## V4Rh (#12), (001) slab, film 10.5 angstroms in thickness
r2SCAN results
vacuum work function: 3.8 eV

## Sr2AuCu3Sn4 (#21), substitutional Ca impurity at the Sr site (Ca_Sr), 1/6 substitution
r2SCAN results
substitution energy E_sub: 0.3 eV

## CoIrAl6 (#8)
PBEsol results
density of states within about 0.4 eV of the Fermi energy: 0.584 states/eV per atom
spin polarization P close to the Fermi level: -21.37 %
highest spin magnetic moment among all atomic sites: 1.133 μ_B

## ordered ScP0.5As0.5 (#166), neutral Li interstitial (Li_i), 28-atom host supercell
HSE06 results
density of states within about 0.4 eV of the Fermi energy: 0.113 states/eV per atom

## Ca3Cu2Ga9 (Immm), Si substituting for Ga (6-fold site), 2.78% Si
HISS results
remark: doubtful: the cell isn't fully relaxed
density of states within about 0.4 eV of the Fermi energy: 0.192 states/eV per atom

## InVCGe, nanosheet
r2SCAN results
remark: doubtful
vacuum work function: 3.8 eV

## BaPtGa3 (#107)
r2SCAN results
density of states within about 0.2 eV of the Fermi energy: 0.455 states/eV per atom

## Pb5S3Te2 (R-3m), (010) surface, 8.7 Å film
PBEsol results
IP: 4.6 eV

## CaV2O6 (#12)
PBEsol results
average volume per atom: 15 A^3/atom

## URhAl (#189), substitutional Ag impurity at the Rh site (Ag_Rh) (next to 6 Al and 3 U), 1/9 substitution
HSE06 results
density of states within about 0.4 eV of the Fermi energy: 0.476 states/eV per atom
spin polarization P close to the Fermi level: 5.73 %
M_tot per cell: 20.07 μ_B
highest spin magnetic moment among all atomic sites: 1.987 μ_B

## Hf2Sn2S7Se (#156), substitutional In impurity at the Sn site (In_Sn) (next to 6 S), 1/6 substitution
rSCAN results
remark: doubtful: the moment doesn't fit the electron count, so bands are partly filled on this k-mesh
M_tot per cell: 0.750 μ_B
highest spin magnetic moment among all atomic sites: 0.096 μ_B

## ordered Cd0.6Zn0.4S (#5), (100) slab, film 13.4 angstroms in thickness
LDA results
E_vac − E_CBM: 5.0 eV

## Ba4GeP (#123), neutral vacancy on the Ba sublattice (V_Ba), vs. pure elements, 24 atoms/cell
WC results
remark: doubtful: it includes the strain energy of another functional's geometry
formation energy: 0.0 eV

## Cs4CaF5 (#87), (001) slab, film 9.0 angstroms in thickness
GAM results
vacuum work function: 2.0 eV

## La3LuO6 (Pm)
HSE06 results
calculated largest eigenvalue gap in the neighborhood of the Fermi level: 5.278 eV
calculated HOMO-LUMO gap: 5.278 eV

## Ti2Mo2CN (#44), (010) slab, film 8.4 angstroms in thickness
PET-MAD-S 1.6 (machine-learned potential) results
surface energy per unit area: 2.3 J/m^2